Calculated properties

Within r2SCAN, the Σ3 (111)[1-10] STGB in fcc Au (normal tensile loading at 0 K, zero lateral strain, bicrystal of 12 sites, 2.9 Å minimum width, 14 Å GB spacing, cutoff 450 eV) (remark: not checked against measurements) is found to have a last normal stress before it first gives way of 10.6 GPa.